DFT results

Calculations on orthorhombic Ga₂Y₈InMg₅ (space group Cmmm) (near pair) with DFT (LDA) yield a density of states within about 0.4 eV of the Fermi level of 0.840 states/eV per atom.
With DFT-PBEsol, we obtain for rhombohedral B₄PAsSb₂ (space group R3m) (remark: without LO-TO splitting) a highest zone-center phonon of 760 cm-1.
With DFT (r2SCAN), we obtain for the Ti_Au× defect in cubic AuTi₃H₃ (space group Pm3̄n) (periodic cell with 28 atoms) a density of states within about 0.4 eV of the Fermi level of 0.466 states/eV per atom.
Calculations on the tetragonal PbO₂ (100) surface (space group I4/m) (11.2 Å thick) with DFT (r2SCAN) yield an electron affinity of 7.25 eV.